BaSrSeSO8 (P3m1), -0.5% biaxial strain in the (10-10) plane
functional: PBEsol
minimum optical phonon frequency ω_min at the Γ point (imaginary modes negative): -55.20 1/cm
average high-frequency dielectric constant: 2.603
isotropically averaged refractive index n(λ → ∞): 1.613

LaIr2P2 (I4/mmm), at 6 GPa
functional: vdW-DF2
minimum optical phonon frequency ω_min at the Γ point (imaginary modes negative): 69.09 1/cm

kesterite-type Cu2ZnGeTe4, -0.5% isotropic strain within the (110) plane
functional: PET-OMat-S (machine-learned potential)
minimum optical phonon frequency ω_min at the Γ point (imaginary modes negative): 51.86 1/cm

ordered GeS0.5Te1.5 (Cm), using the Si2STe3 cell parameters
functional: r2SCAN+D3(BJ)
minimum optical phonon frequency ω_min at the Γ point (imaginary modes negative): 49.05 1/cm

LaCuSi (P6_3/mmc)
functional: HSE06
minimum optical phonon frequency ω_min at the Γ point (imaginary modes negative): 84.67 1/cm

MgBi2HfO6 (R3), under +1.5% shear between [11-20] and [0001]
functional: r²SCAN
minimum optical phonon frequency ω_min at the Γ point (imaginary modes negative): 68.34 1/cm

BaMgAg2 (R-3m)
functional: HSE06
minimum optical phonon frequency ω_min at the Γ point (imaginary modes negative): 61.64 1/cm

Zr2Se (P6_3/mmc), +0.5% isotropic strain within the (11-20) plane
functional: HSE06
minimum optical phonon frequency ω_min at the Γ point (imaginary modes negative): 85.22 1/cm

CuCdAlS3 (Cm), -2% isotropic strain within the (001) plane
functional: r²SCAN
minimum optical phonon frequency ω_min at the Γ point (imaginary modes negative): 56.99 1/cm

BeCu2SnTe4 (I-4), -2.4% uniaxial strain along [100], other dimensions held
functional: r²SCAN
minimum optical phonon frequency ω_min at the Γ point (imaginary modes negative): 57.86 1/cm

HgGaS2 (I4/mcm), on the lattice of InGaS2
functional: HSE06
minimum optical phonon frequency ω_min at the Γ point (imaginary modes negative): -247.2 1/cm

RbK3Zn2As2H2 (Pm), [001] axis strained uniaxially by -3.6%
functional: PBEsol
minimum optical phonon frequency ω_min at the Γ point (imaginary modes negative): 47.23 1/cm
average high-frequency dielectric constant: 6.066
isotropically averaged refractive index n(λ → ∞): 2.463

NO2 (P-1), at 8 GPa
functional: SevenNet-l3i5+D3(BJ) (machine-learned potential)
minimum optical phonon frequency ω_min at the Γ point (imaginary modes negative): 142.4 1/cm

La2Cu2GeSi (P4mm)
functional: PET-MAD-S 1.6 (machine-learned potential)
minimum optical phonon frequency ω_min at the Γ point (imaginary modes negative): 66.07 1/cm

VNi2Si3 (P-4m2)
functional: r²SCAN
minimum optical phonon frequency ω_min at the Γ point (imaginary modes negative): 174.2 1/cm

CO (P213)
functional: vdW-DF-C09
minimum optical phonon frequency ω_min at the Γ point (imaginary modes negative): 47.25 1/cm